DFT results

Crystal & System & Method & Remark & Result \\
\hline
(001)-oriented monoclinic HfO2 after surface hydroxylation (7.6 × 10¹⁴ OH/cm² in bridging sites) & surface Hf atom (bonded to 6 O, and to As of the adsorbate; 1.1 Å below the adsorbate-free surface's top heavy atom) beside intact adsorbed AsH3, coverage 0.95 × 10¹⁴ cm⁻² & r2SCAN ΔSCF on r2SCAN+rVV10 geometries & its lab check passed, but had no case like this; its calibration, in a metal, may not carry over; less sure for a transition metal in a compound & Hf 4f7/2 core-level binding energy (CLBE, from the surface's pre-adsorption vacuum level, aligned to one measured peak) 21.35 eV \\
Cu(111) (clean surface) & Hf atom (bonded to 4 O, and to 2 Cu of the surface) of intact adsorbed Hf(OtBu)4, coverage 0.67 × 10¹⁴ cm⁻² & PBEsol ΔSCF on r2SCAN+rVV10 geometries & its lab check passed, but had no case like this; its calibration, in a metal, may not carry over; less sure for a transition metal in a compound & Hf 4f7/2 core-level binding energy relative to EF (calibrated against one experimental peak) 15.68 eV \\